Calculated properties

Q: What does DFT-PBE give for cubic Sr2FeOsO6 (Fm-3m, no. 225) (-1.5% equibiaxial strain in (111)) (remark: doubtful)?
A: The near-Fermi-level density of states (DOS, window half-width ≈ 0.2 eV) is 0.708 states/eV per atom, the strain energy is 9.096 meV atom⁻¹ and the mean in-plane stress (negative in compression) is -4.134 GPa.

Task: estimate the DFT-PBE result for trigonal NbMoN2 (P-3m1, no. 164) (-2.4% equibiaxial strain in (10-10)).
Answer: near-Fermi-level density of states (DOS, window half-width ≈ 0.2 eV) 0.392 states/eV per atom, avg. Fermi velocity vF 5.800 10⁵ m/s, strain energy 26.00 meV atom⁻¹ and mean in-plane stress (negative in compression) -16.38 GPa

Q: What does DFT-PBEsol give for trigonal AlNiCu (P3m1, no. 156)?
A: The near-Fermi-level density of states (DOS, window half-width ≈ 0.2 eV) is 0.536 states/eV per atom, the Drude ħω_p (rms average over x, y and z) is 5.911 eV, the bare in-plane plasma frequency ωp,ab is 5.368 eV, the c-axis Drude plasma frequency is 6.868 eV, the direction-averaged ρλ is 8.691 10⁻¹⁶ Ω m² and the resistivity–mean free path product in the basal plane is 9.018 10⁻¹⁶ Ω m².

Q: What does DFT-PBE give for Ni3Sn2Sb2 (C2/m) (-1% biaxial strain in the (100) plane)?
A: The near-Fermi-level density of states (DOS, window half-width ≈ 0.2 eV) is 0.422 states/eV per atom.